## NbW$_3$ (space group P4/mmm, No. 123)
DFT (r2SCAN) results
lowest optical-branch frequency at the BZ center (negative for an imaginary mode): 151.1 cm⁻¹

## zinc blende indium phosphide
DFT-PBEsol results
calculated direct band gap: 0.557 eV
experiment: band gap 1.34 eV (zinc blende, 300 K)